DFT results

B4 ZnO, Te_O defect, charge +1, spin 1/2, about C1 symmetry, nucleus: O with 4 Zn at 1.94 to 2.00 Å, 3.37 Å from the atom with the most spin by DD-PBE0 on HSE06 geometries -> isotropic ¹⁷O HFCC -18.2 MHz, uniaxial hyperfine constant b of the oxygen-17 nucleus (A∥ = a + 2b) -9.54 MHz, ¹⁷O quadrupolar coupling constant C_Q -0.94 MHz, spin density integrated over the atom's Voronoi cell 0.059 electrons